Computed values

Task: estimate the HSE06 hybrid DFT result for the (11-20) CsHSe surface [R3m] (8.4 Å film).
Answer: calculated minimum direct band gap 3.513 eV

Q: What does DFT (PBEsol) give for the (101) V2Pt3Zn surface [P4/mmm] (10.6 Å film)?
A: The total magnetic moment per atom is 0.12 μB per atom.

Task: estimate the r2SCAN+rVV10 result for Y_{W} in NiWO4 [P2/c] (1 in 4) (remark: not the ground state).
Answer: substitutional energy 1.17 eV

Q: What does DFT (PBEsol) give for Ge substituting for Sb in In2Al2As3Sb [P3m1] (1 in 4)?
A: The substitutional energy is 0.68 eV.

Q: What does r2SCAN meta-GGA give for the (010) Sc2Ga3AlN6 surface [Cmmm] (12.8 Å film)?
A: The surface energy is 0.91 J/m².

Q: What does r2SCAN meta-GGA give for the (110) YAu8Al2 surface [C2/m] (8.1 Å film)?
A: The D(E) averaged from about 0.2 eV below to about 0.2 eV above EF is 0.312 states/eV per atom.

Q: What does r2SCAN meta-GGA give for Ca4O3F2 [C2/m]?
A: The E_f is -3.49 eV per atom.

Task: estimate the r2SCAN meta-GGA result for Si_{Ga} (12-fold site) in YCu4Ga6 [P-6m2] (8.33% Si).
Answer: a-axis length 6.965 Å, c lattice constant 3.959 Å, mean dopant–neighbour distance over the 12 closest atoms 2.785 Å and change in cell volume per atom -0.457 %

Q: What does DFT (PBEsol) give for Mn_{Cr} (next to 8 Cr) in V3Cr4 [R-3] (1 in 16)?
A: The substitutional energy is -0.24 eV.

Task: estimate the SCAN result for Zn_{Sn} in IrSn2 [Fm-3m] (1 in 16) (remark: doubtful: it includes the strain energy of another functional's geometry).
Answer: substitutional energy 0.54 eV

Task: estimate the HSE06 hybrid DFT result for Sn_{Ti} in TiMnTe4 [P-3m1] (1 in 4) (remark: doubtful).
Answer: net spin magnetisation per cell 13.4 μB

Q: What does HSE06 hybrid DFT give for PbSnSe2 [R3m]?
A: The calculated electronic band gap is 0.68 eV.

Q: What does TM give for Na2LiNb3Rh3In3 [Imm2] (remark: doubtful: it includes the strain energy of another functional's geometry)?
A: The enthalpy of mixing ΔH_mix from the F-43m end members LiNbRhIn and NaNbRhIn is 4.911 meV/atom.

Task: estimate the r2SCAN meta-GGA result for the (11-20) surface of Zn3Al [R-3m] (4.2 Å film).
Answer: average nearest-neighbor distance 2.682 Å, geometric slab thickness excluding atomic radii 2.891 Å and min. internuclear distance 2.678 Å

Task: estimate the r2SCAN+SOC result for the (100) Ti3Pd7 surface [C2/m] (20.6 Å film) (remark: doubtful: it includes the strain energy of another functional's geometry).
Answer: surface energy 1.99 J/m²

Task: estimate the MEAM (force field) result for Mg5Y [R32].
Answer: atomic volume 24.0 A^3/atom